Computed values

baddeleyite (zirconium dioxide), Mg_Zr-Nb_Zr associate, most favourable atomic arrangement for each defect charge by HSE06 (remark: the supercell may bias an open shell's anisotropy; its two charges lie on unlike sites or axes; not checked against measurements) → (-1/-2) charge transition level above the VBM at -1.5% hydrostatic volume change 4.347 eV, (-1/-2) charge transition level above the VBM at +1.5% hydrostatic volume change 4.256 eV, Fermi level above EV at which the stable charge state changes between -1 and -2, with -2% biaxial strain in the (001) plane 4.485 eV, Fermi level above EV at which the stable charge state changes between -1 and -2, with +2% biaxial strain in the (001) plane 4.146 eV, CTL (-1/-2) referenced to the valence band edge at -1% strain, uniaxial loading along [100] 4.339 eV, CTL (-1/-2) referenced to the valence band edge at +1% strain, uniaxial loading along [100] 4.238 eV
diamond-cubic germanium, As_Ge-Vac_Ge associate, most favourable atomic arrangement for each defect charge by HSE06 (remark: the spin is unsure) → (0/-1) charge transition level above the VBM at -1.5% hydrostatic volume change 0.183 eV, (0/-1) charge transition level above the VBM at +1.5% hydrostatic volume change 0.179 eV, ε(0/-1) − E_VBM at -2% (001) biaxial strain, lowest-energy orientation 0.233 eV, ε(0/-1) − E_VBM at +2% (001) biaxial strain, lowest-energy orientation 0.061 eV, Fermi level above EV at which the stable charge state changes between 0 and -1, for the lowest-energy defect orientation at -1% strain under uniaxial stress along [110] 0.201 eV, Fermi level above EV at which the stable charge state changes between 0 and -1, for the lowest-energy defect orientation at +1% strain under uniaxial stress along [110] 0.153 eV
w-aluminum nitride, Be_Al-Ge_Al associate, most favourable atomic arrangement for each defect charge by HSE06 (remark: the pair may not be bound; its two charges lie on unlike sites or axes; not checked against measurements) → (0/-2) charge transition level above the VBM at -1.5% hydrostatic volume change 5.329 eV, (0/-2) charge transition level above the VBM at +1.5% hydrostatic volume change 5.142 eV, Fermi level above EV at which the stable charge state changes between 0 and -2, with -2% biaxial strain in the (001) plane 5.455 eV, Fermi level above EV at which the stable charge state changes between 0 and -2, with +2% biaxial strain in the (001) plane 4.972 eV, Fermi level above EV at which the stable charge state changes between 0 and -2, for the lowest-energy defect orientation at -1% strain under uniaxial stress along [100] 5.282 eV, Fermi level above EV at which the stable charge state changes between 0 and -2, for the lowest-energy defect orientation at +1% strain under uniaxial stress along [100] 5.188 eV
rhombohedral LAO (#167), Si_Al-Vac_La associate, most favourable atomic arrangement for each defect charge by HSE06 (remark: rough, as the host's stress is far from linear; the supercell may bias an open shell's anisotropy; its two charges lie on unlike sites or axes; not checked against measurements) → (-1/-2) charge transition level above the VBM at -1.5% hydrostatic volume change 0.672 eV, (-1/-2) charge transition level above the VBM at +1.5% hydrostatic volume change 0.693 eV, Fermi level above EV at which the stable charge state changes between -1 and -2, with +2% biaxial strain in the (001) plane 0.711 eV, Fermi level above EV at which the stable charge state changes between -1 and -2, for the lowest-energy defect orientation at -1% strain under uniaxial stress along [100] 0.600 eV
4H-silicon carbide (#186), C_Si-C_i associate, most favourable atomic arrangement for each defect charge by HSE06 (remark: not checked against measurements) → (+2/+1) charge transition level above the VBM at -1.5% hydrostatic volume change 1.110 eV, (+2/+1) charge transition level above the VBM at +1.5% hydrostatic volume change 1.102 eV, Fermi level above EV at which the stable charge state changes between +2 and +1, with -2% biaxial strain in the (001) plane 1.020 eV, Fermi level above EV at which the stable charge state changes between +2 and +1, with +2% biaxial strain in the (001) plane 1.041 eV, Fermi level above EV at which the stable charge state changes between +2 and +1, for the lowest-energy defect orientation at -1% strain under uniaxial stress along [100] 1.048 eV, Fermi level above EV at which the stable charge state changes between +2 and +1, for the lowest-energy defect orientation at +1% strain under uniaxial stress along [100] 1.080 eV
wurtzite BeO (P63mc), B on Be's site next to a vacancy of Be, in its lowest form at each charge by HSE06 (remark: its two charges lie on unlike sites or axes; not checked against measurements) → (+1/0) charge transition level above the VBM at -1.5% hydrostatic volume change 1.203 eV, (+1/0) charge transition level above the VBM at +1.5% hydrostatic volume change 1.204 eV, Fermi level above EV at which the stable charge state changes between +1 and 0, with -2% biaxial strain in the (001) plane 1.260 eV, Fermi level above EV at which the stable charge state changes between +1 and 0, with +2% biaxial strain in the (001) plane 1.052 eV, Fermi level above EV at which the stable charge state changes between +1 and 0, for the lowest-energy defect orientation at -1% strain under uniaxial stress along [100] 1.242 eV, Fermi level above EV at which the stable charge state changes between +1 and 0, for the lowest-energy defect orientation at +1% strain under uniaxial stress along [100] 1.197 eV
β-Ga2O3 (C2/m), N on O's site next to Sn on Ga's site, in its lowest form at each charge by HSE06 (remark: the supercell may bias an open shell's anisotropy; its two charges lie on unlike sites or axes; not checked against measurements) → (+1/0) charge transition level above the VBM at -1.5% hydrostatic volume change 1.729 eV, (+1/0) charge transition level above the VBM at +1.5% hydrostatic volume change 1.710 eV, Fermi level above EV at which the stable charge state changes between +1 and 0, with -2% biaxial strain in the (001) plane 1.701 eV, Fermi level above EV at which the stable charge state changes between +1 and 0, with +2% biaxial strain in the (001) plane 1.670 eV, CTL (+1/0) referenced to the valence band edge at -1% strain, uniaxial loading along [100] 1.723 eV, CTL (+1/0) referenced to the valence band edge at +1% strain, uniaxial loading along [100] 1.714 eV
BN (F-43m), Be on B's site next to Mg on B's site, in its lowest form at each charge by HSE06 (remark: not checked against measurements) → (0/-1) charge transition level above the VBM at -1.5% hydrostatic volume change 0.543 eV, (0/-1) charge transition level above the VBM at +1.5% hydrostatic volume change 0.522 eV, ε(0/-1) − E_VBM at -2% (001) biaxial strain, lowest-energy orientation 0.497 eV, ε(0/-1) − E_VBM at +2% (001) biaxial strain, lowest-energy orientation 0.380 eV, Fermi level above EV at which the stable charge state changes between 0 and -1, for the lowest-energy defect orientation at -1% strain under uniaxial stress along [110] 0.473 eV, Fermi level above EV at which the stable charge state changes between 0 and -1, for the lowest-energy defect orientation at +1% strain under uniaxial stress along [110] 0.489 eV
α-aluminum oxide, Hf_Al-Vac_Al associate, most favourable atomic arrangement for each defect charge by HSE06 (remark: the supercell may bias an open shell's anisotropy; not checked against measurements) → (-1/-2) charge transition level above the VBM at -1.5% hydrostatic volume change 1.618 eV, (-1/-2) charge transition level above the VBM at +1.5% hydrostatic volume change 1.582 eV, Fermi level above EV at which the stable charge state changes between -1 and -2, with -2% biaxial strain in the (001) plane 1.576 eV, Fermi level above EV at which the stable charge state changes between -1 and -2, with +2% biaxial strain in the (001) plane 1.424 eV, Fermi level above EV at which the stable charge state changes between -1 and -2, for the lowest-energy defect orientation at -1% strain under uniaxial stress along [100] 1.606 eV, Fermi level above EV at which the stable charge state changes between -1 and -2, for the lowest-energy defect orientation at +1% strain under uniaxial stress along [100] 1.569 eV
cubic diamond (carbon), N_C-Sn_C associate, most favourable atomic arrangement for each defect charge by HSE06 → (0/-1) charge transition level above the VBM at -1.5% hydrostatic volume change 3.852 eV, (0/-1) charge transition level above the VBM at +1.5% hydrostatic volume change 3.803 eV, ε(0/-1) − E_VBM at -2% (001) biaxial strain, lowest-energy orientation 3.446 eV, ε(0/-1) − E_VBM at +2% (001) biaxial strain, lowest-energy orientation 3.377 eV, Fermi level above EV at which the stable charge state changes between 0 and -1, for the lowest-energy defect orientation at -1% strain under uniaxial stress along [110] 3.659 eV, Fermi level above EV at which the stable charge state changes between 0 and -1, for the lowest-energy defect orientation at +1% strain under uniaxial stress along [110] 3.687 eV
alpha-quartz silicon dioxide, Ga_Si-S_O associate, most favourable atomic arrangement for each defect charge by HSE06 (remark: the supercell may bias an open shell's anisotropy; not checked against measurements) → (0/-1) charge transition level above the VBM at -1.5% hydrostatic volume change 2.826 eV, (0/-1) charge transition level above the VBM at +1.5% hydrostatic volume change 2.773 eV, Fermi level above EV at which the stable charge state changes between 0 and -1, with -2% biaxial strain in the (001) plane 2.868 eV, Fermi level above EV at which the stable charge state changes between 0 and -1, with +2% biaxial strain in the (001) plane 2.713 eV, Fermi level above EV at which the stable charge state changes between 0 and -1, for the lowest-energy defect orientation at -1% strain under uniaxial stress along [100] 2.824 eV, Fermi level above EV at which the stable charge state changes between 0 and -1, for the lowest-energy defect orientation at +1% strain under uniaxial stress along [100] 2.776 eV
Si2N2O (Cmc21), B on Si's site next to a vacancy of O, in its lowest form at each charge by HSE06 (remark: the supercell may bias an open shell's anisotropy; not checked against measurements) → (0/-1) charge transition level above the VBM at -1.5% hydrostatic volume change 3.891 eV, (0/-1) charge transition level above the VBM at +1.5% hydrostatic volume change 3.875 eV, Fermi level above EV at which the stable charge state changes between 0 and -1, with +2% biaxial strain in the (001) plane 3.877 eV, CTL (0/-1) referenced to the valence band edge at -1% strain, uniaxial loading along [100] 3.900 eV, CTL (0/-1) referenced to the valence band edge at +1% strain, uniaxial loading along [100] 3.854 eV
CuAu-I ordered In0.5Ga0.5As (#115), Pt_Ga center, ordered alloy, lowest-energy configuration for each charge state by HSE06 (remark: the spin is unsure; not checked against measurements) → (+1/0) charge transition level above the VBM at -1.5% hydrostatic volume change 0.110 eV, (+1/0) charge transition level above the VBM at +1.5% hydrostatic volume change 0.124 eV, Fermi level above EV at which the stable charge state changes between +1 and 0, with -2% biaxial strain in the (001) plane 0.105 eV, Fermi level above EV at which the stable charge state changes between +1 and 0, with +2% biaxial strain in the (001) plane 0.101 eV, defect level E(+1/0) − Ev in the most stable orientation, uniaxially stressed to -1% strain along [100] in the tetragonal setting 0.105 eV, defect level E(+1/0) − Ev in the most stable orientation, uniaxially stressed to +1% strain along [100] in the tetragonal setting 0.113 eV
cubic yttria (#206), N_O-N_O associate, most favourable atomic arrangement for each defect charge by HSE06 (remark: depends on the cell's size; the supercell may bias an open shell's anisotropy; its two charges lie on unlike sites or axes; not checked against measurements) → (+4/+3) charge transition level above the VBM at -1.5% hydrostatic volume change 0.778 eV, (+4/+3) charge transition level above the VBM at +1.5% hydrostatic volume change 0.864 eV, ε(+4/+3) − E_VBM at -2% (001) biaxial strain, lowest-energy orientation 0.670 eV, ε(+4/+3) − E_VBM at +2% (001) biaxial strain, lowest-energy orientation 0.866 eV, Fermi level above EV at which the stable charge state changes between +4 and +3, for the lowest-energy defect orientation at -1% strain under uniaxial stress along [110] 0.808 eV, Fermi level above EV at which the stable charge state changes between +4 and +3, for the lowest-energy defect orientation at +1% strain under uniaxial stress along [110] 0.851 eV
zinc-blende InP (F-43m), O on P's site next to Sn on In's site, in its lowest form at each charge by HSE06 (remark: the pair may not be bound) → (+2/0) charge transition level above the VBM at -1.5% hydrostatic volume change 0.453 eV, (+2/0) charge transition level above the VBM at +1.5% hydrostatic volume change 0.511 eV, ε(+2/0) − E_VBM at -2% (001) biaxial strain, lowest-energy orientation 0.370 eV, ε(+2/0) − E_VBM at +2% (001) biaxial strain, lowest-energy orientation 0.403 eV, Fermi level above EV at which the stable charge state changes between +2 and 0, for the lowest-energy defect orientation at -1% strain under uniaxial stress along [110] 0.414 eV, Fermi level above EV at which the stable charge state changes between +2 and 0, for the lowest-energy defect orientation at +1% strain under uniaxial stress along [110] 0.454 eV
bixbyite In2O3 (Ia-3), Mo on In's site next to N on O's site, in its lowest form at each charge by HSE06 (remark: the supercell may bias an open shell's anisotropy; its two charges lie on unlike sites or axes; not checked against measurements) → (+2/+1) charge transition level above the VBM at -1.5% hydrostatic volume change 2.215 eV, (+2/+1) charge transition level above the VBM at +1.5% hydrostatic volume change 2.289 eV, ε(+2/+1) − E_VBM at -2% (001) biaxial strain, lowest-energy orientation 2.170 eV, ε(+2/+1) − E_VBM at +2% (001) biaxial strain, lowest-energy orientation 2.283 eV, Fermi level above EV at which the stable charge state changes between +2 and +1, for the lowest-energy defect orientation at -1% strain under uniaxial stress along [110] 2.250 eV, Fermi level above EV at which the stable charge state changes between +2 and +1, for the lowest-energy defect orientation at +1% strain under uniaxial stress along [110] 2.279 eV